We ran DFT-PBE on rhombohedral Cd1 Sn1 Te3 (R3m) (+1.5% [1-100] uniaxial strain) and found that its DOS near EF (about ±0.2 eV) is 0.573 states/eV per atom, its strain energy is 0.651 meV per atom and its uniaxial stress (tension positive) is 0.552 GPa.
We ran DFT-PBE on cubic Mn (Fm-3m) and found that its DOS near EF (about ±0.2 eV) is 1.496 states/eV per atom, its mean Fermi speed is 3.956 10⁵ m/s, its VRH shear modulus G is 130.9 GPa, its Hill-averaged Young's modulus is 340.2 GPa, its second-order elastic constant C11 is 390.7 GPa and its second-order elastic constant C12 is 227.6 GPa. As measured, Mn (I-43m) has a shear modulus of 76.49 GPa and a Young's modulus of 197.7 GPa (polycrystal, 298 K).
We ran DFT-PBEsol on orthorhombic Mg1 Sc2 Ti1 (Pmm2) (at a pressure of 8 GPa) and found that its DOS near EF (about ±0.2 eV) is 1.481 states/eV per atom.
When rhombohedral Se1 Te1 Zn2 (R-3m) is calculated with PW91, the DOS near EF (about ±0.2 eV) is 0.309 states/eV per atom and the mean Fermi speed is 6.227 10⁵ m/s.
We ran DFT-PBEsol on HfTa2Nb2N5 (I4mm) (+1.5% biaxial strain in the (001) plane, other dimensions held) (remark: doubtful) and found that its DOS near EF (about ±0.2 eV) is 0.384 states/eV per atom and its strain energy is 12.50 meV per atom.
We ran DFT (r2SCAN) on Hf2NbO6 (P-3m1) and found that its DOS near EF (about ±0.2 eV) is 0.694 states/eV per atom.
When tetragonal Pt2 Si2 Th1 (P4/nmm) (-3% (001) biaxial strain) is calculated with optB86b-vdW, the DOS near EF (about ±0.2 eV) is 0.380 states/eV per atom, the strain energy is 21.94 meV per atom and the average in-plane normal stress (+ tensile, − compressive) is -5.653 GPa.
We ran rev-vdW-DF2 on HfPdTe4 (P-3m1) and found that its DOS near EF (about ±0.2 eV) is 0.326 states/eV per atom, its polarization-averaged intraband plasma energy is 2.548 eV, its in-plane Drude plasma frequency is 2.746 eV, its c-axis unscreened plasma energy is 2.095 eV, its direction-averaged ρλ is 38.12 10⁻¹⁶ Ω m² and its product of resistivity and electron mean free path in the ab plane is 32.27 10⁻¹⁶ Ω m².